[DFT (LDA)] AlNi, film with its surfaces parallel to the (110) planes, about 14 Å thick: near-Fermi-level density of states (DOS, window half-width ≈ 0.2 eV) = 0.468 states/eV per atom
[DFT-r2SCAN] trigonal Ga4PN3 (P3m1) (remark: doubtful: it includes the strain energy of another functional's geometry): energy of mixing ΔE_mix (reference states: GaN and GaP, both in space group P63mc) = 212.6 meV atom⁻¹
[PBE+D3(BJ)] trigonal HfSTe (P3m1), neutral Te on the S site (site 3 of 4), 36-atom cell: near-Fermi-level density of states (DOS, window half-width ≈ 0.4 eV) = 0.260 states/eV per atom
[DFT-PBE] monoclinic ZrO2 (P21/c), (010) surface, 10.5 Å film: average nearest-neighbor distance = 2.039 Å, vertical distance between the film's topmost and bottommost nuclei = 9.449 Å, min. internuclear distance = 1.920 Å